{"formula": "ordered Cd0.75Zn0.25S0.25Se0.75", "sg": "Pm, no. 6", "case": "biaxial ε∥ = +2.4%, (001) plane", "xc": "Stillinger-Weber (force field)", "cell volume per atom [Å^3/atom]": 26.5}
{"formula": "Be3MgS3Se", "sg": "R3m", "xc": "PET-OMat-S (machine-learned potential)", "formation energy from the elements [eV atom⁻¹]": -0.98}
{"formula": "TaNbCN", "sg": "P3m1, no. 156", "xc": "PET-OMat-S (machine-learned potential)", "compression modulus [GPa]": 306}
{"formula": "La2YLuO6", "sg": "Pm, no. 6", "case": "biaxial ε∥ = +0.8%, (100) plane", "xc": "PBE", "effective mass of electrons [m_e]": 1.41}
{"formula": "CsScFeF6", "sg": "Imma", "xc": "PBE+U", "total magnetic moment per atom [μB per atom]": 0.00}
{"formula": "HfNbSe4", "sg": "P2/m, no. 10", "case": "under an applied pressure of 3 GPa", "xc": "r2SCAN+rVV10", "N(E) within ~0.2 eV of EF [states/eV per atom]": 0.388}
{"formula": "RuRh", "sg": "P2/m, no. 10", "xc": "AM05", "cell volume per atom [Å^3/atom]": 13.4}
{"formula": "Zr5C3Si2", "sg": "R-3m, no. 166", "xc": "LDA", "a-axis lattice constant [Å]": 3.280, "cell parameter along the c axis [Å]": 48.16, "density [g/cm^3]": 6.090, "mean nearest-neighbor separation [Å]": 2.379, "shortest bond length from C to its first coordination sphere [Å]": 2.246, "d_max from C to its first coordination shell [Å]": 2.343}
{"formula": "L12 AuCu3", "case": "biaxial ε∥ = +1.6%, (001) plane", "xc": "PBEsol", "remark": "doubtful", "average Fermi velocity [10⁵ m/s]": 8.254}
{"formula": "PbBi2TiO6", "sg": "R3, no. 146", "case": "biaxial ε∥ = +1%, (0001) plane", "xc": "PBEsol", "remark": "without LO-TO splitting", "highest phonon wavenumber at q = 0 (without LO–TO splitting) [1/cm]": 595}
{"formula": "CaSn", "sg": "Cmcm, no. 63", "case": "under uniaxial strain of +2% in the [001] direction", "xc": "PBE", "cell volume per atom [Å^3/atom]": 31.0}
{"formula": "PtPI", "case": "sheet, under an in-plane biaxial strain of +2%", "xc": "PBEsol", "remark": "doubtful", "electron affinity [eV]": 3.86}
{"formula": "RuCoPtNi", "sg": "Pmm2, no. 25", "xc": "PBE", "N(E) within ~0.2 eV of EF [states/eV per atom]": 1.230, "average Fermi velocity [10⁵ m/s]": 2.716, "spin polarization near the Fermi level [%]": -9.73, "maximum local spin moment [Bohr magnetons]": 1.126}
{"formula": "Au2CuInSb", "sg": "P3m1, no. 156", "xc": "PBE", "cell volume per atom [Å^3/atom]": 21.0}
{"formula": "ordered In0.5GaAl0.5O3", "sg": "R3, no. 146", "case": "under uniaxial strain of +0.5% in the [0001] direction", "xc": "SevenNet-0 (machine-learned potential)", "ΔE vs. the undeformed cell [meV/atom]": 0.183, "σ (uniaxial, tension positive) [GPa]": 1.124}
{"formula": "ordered Al0.25In0.25Ga0.5Sb", "sg": "P-4m2, no. 115", "xc": "AM05", "remark": "doubtful: the gap is so narrow that the bands may be crossed or inverted", "calculated Eg^dir [eV]": 0.115}
{"formula": "Bi2O2S", "sg": "R-3m, no. 166", "xc": "PBE+D3(BJ)", "cell volume per atom [Å^3/atom]": 19.4}
{"formula": "Bi6Te5Se", "sg": "P3m1, no. 156", "case": "biaxial ε∥ = -1%, (0001) plane", "xc": "PBE+D3(BJ)", "ΔE vs. the undeformed cell [meV/atom]": 1.364, "average in-plane stress (tensile positive) [GPa]": -0.670}
{"formula": "Mn2Sb", "sg": "P-62m, no. 189", "xc": "PBEsol", "total magnetic moment per atom [μB per atom]": 1.82, "experimental value": "Mn2Sb (P4/nmm): saturation moment per atom = 0.633 μB"}
{"formula": "SnO", "case": "sheet, uniaxial strain of +1.6% in the sheet plane, transverse to the shortest primitive vector", "xc": "RPBE", "E_vac − E_VBM [eV]": 5.17}
{"formula": "CdZnO2", "sg": "P3m1", "case": "+4.5% biaxial strain in the (0001) plane", "xc": "PBE+D4", "ΔE vs. the undeformed cell [meV/atom]": 22.29, "average in-plane stress (tensile positive) [GPa]": 5.308}
{"formula": "Li4CaN2", "sg": "I41/amd", "case": "+2.4% biaxial strain in the (001) plane", "xc": "PBEsol", "ΔE vs. the undeformed cell [meV/atom]": 5.687, "average in-plane stress (tensile positive) [GPa]": 3.189}
{"formula": "VSSe", "case": "sheet, under an in-plane biaxial strain of +1%", "xc": "PBE", "remark": "doubtful", "E_vac − E_VBM [eV]": 5.83}
{"formula": "KNaO", "sg": "F-43m", "xc": "WC", "remark": "doubtful", "directional harmonic mean hole mass ⟨1/mh*⟩⁻¹ [m_e]": 4.051}